Calculated properties

crystal  symmetry  system  theory  remark  result
bare TiN(100)  -  surface Ti atom (bonded to 5 N, and to C of the adsorbate; 0.1 Å above the adsorbate-free surface's top heavy atom) beside intact adsorbed CH3, coverage 0.86 per nm²  r2SCAN on r2SCAN+rVV10 geometries  -  ground-state QTAIM charge of Ti 1.93 e; Bader charge of Ti with the core hole (hole charge included) 1.55 e
gaseous ClCN  -  name: cyanogen chloride  G0W0@ωB97X-D3(BJ)//ωB97X-D3(BJ)  not checked against measurements  vertical ionization energy from occupied level 5 (counted from the HOMO, degenerate levels as one) 28.1 eV; vertical ionization energy from occupied level 6 (counted from the HOMO, degenerate levels as one) 29.8 eV
monoclinic zirconia  P21/c, No. 14  nearest-neighbor C_O–Al_Zr pair, charge +2, spin 1/2, on the O site with 3 Zr at a mean 2.09 Å, about C1 symmetry, nucleus: Zr with 7 O at 2.08 to 2.30 Å, 3.21 Å from the atom with the most spin  r2SCAN on HSE06 geometries  the isotropic part is numerically unsure by about 3 MHz; the isotropic part lacks core polarization; in a test radical the isotropic part was over 25% off the all-electron value  isotropic hyperfine parameter a for zirconium-91 -20.9 MHz
a-Si:H with C_H = 10 at.% (simulation cell: H12Si108)  -  one NH3 molecule, at one cell's bottleneck, in a ring of 16 Si atoms, centred 0.81 Å from the nearest atom of the undisturbed glass, closest contact H to H 1.64 Å  r2SCAN+rVV10  a learned potential made the glass; for the intact gas, which may also react with the glass  jump length across the barrier 5.6 Å; largest net host-atom displacement for the hop across the barrier 0.2 Å; single-hop migration barrier from the shallower site (coarser settings) 1.17 eV; single-hop migration barrier from the deeper site (coarser settings) 1.28 eV